Computed values

## MgPbSnSe3 (P3m1)
HSEsol results
calculated band gap: 0.48 eV

## trigonal CoAg(11-20) surface (P3m1, #156), 5.4 Å film
PBEsol results
work function: 4.34 eV

## zircon-type lutetium orthovanadate, Cu(V) defect, 1 in 6
PBEsol results
lattice constant a: 6.982 Å
lattice constant c: 6.221 Å
mean distance from the doped site to its 4 nearest neighbours: 1.767 Å
change in volume per atom: 0.041 %

## hexagonal ZrRh6Ge4 (P-6m2, #187), neutral V(Rh) defect (5-fold site), 33-atom cell
vdW-DF2 results
density of states within about 0.4 eV of the Fermi level: 0.477 states/eV per atom

## tetragonal MgAl2GeN4 (I-42m, #121)
PBEsol+D3(BJ) results
remark: doubtful: it includes the strain energy of another functional's geometry
energy of formation: -1.14 eV per atom

## magnesium metasilicate post-perovskite, Ta(Mg) defect, 1 in 12
r2SCAN+rVV10 results
remark: doubtful: it includes the strain energy of another functional's geometry
substitution energy: 6.73 eV

## Mo3VTe8 (P-6m2), neutral V-on-Te antisite (site 1 of 4), 36-atom cell
LDA results
remark: doubtful: the moment doesn't fit the electron count, so bands are partly filled on this k-mesh
calculated gap between filled and empty levels: 0.000 eV

## Sr8BiSb3O2 (Amm2)
PBEsol+D3(BJ) results
remark: doubtful: it includes the strain energy of another functional's geometry
energy of formation: -1.76 eV per atom